Computed values

Compound, Case, Theory, Remark, Result
"freestanding (011)-oriented ZrO2 thin film 8 cation layers thick, cut from the ferroelectric orthorhombic Pca2_1 phase", "polar axis [001], HCl-covered surfaces (3 HCl/38 Å² each)", r2SCAN+rVV10, "not checked against measurements; includes the effect of the field from its faces' net charge; it may have no barrier to the lower form; rough, as the bare film leaves this phase; only metastable", "energy of adsorption on the initially bare film, per HCl (negative when energetically favoured) -1.232 eV"
"freestanding (001)-oriented HfO2 thin film 4 cation layers thick, cut from the ferroelectric orthorhombic Pca2_1 phase", "P along c, adsorption of 1 OH⁻ on the P+ surface and 1 H⁺ on the P− surface per 26 Å²", r2SCAN+rVV10, "not checked against measurements; rough, as the bare film leaves this phase", "H2O adsorption energy per pair of charges placed on the faces, relative to the clean slab (negative if exothermic) -1.329 eV"
"freestanding (0001)-oriented film of wurtzite GaN (P63mc, 3 cation layers thick)", "2×2 cell (35 Å²), adsorbed ion pairs at 3 per cell, F⁻ on the positive face, H⁺ on the negative face", HSE06 on r2SCAN+rVV10 geometries, "not checked against measurements; rough, as the bare film leaves this phase", "HF adsorption energy per pair of charges placed on the faces, relative to the clean slab (negative if exothermic) -2.313 eV"
"free-standing Hf0.5Zr0.5O2 slab (parent phase: tetragonal P42/nmc, orientation: (110), cation layers: 2)", "Miller indices referred to a 3.6 × 3.6 × 5.2 Å cell, alternating Hf and Zr planes, 2 O each replaced by 2 F per surface per 26 Å² cell", r2SCAN on r2SCAN+rVV10 geometries, "not checked against measurements; the film left that phase as it relaxed, and what it became depends on the search; the bare film was held to its symmetry", "reaction energy ΔEr of the pristine film with HF, releasing H2O, per O replaced by 2 F (negative if favourable) -3.814 eV"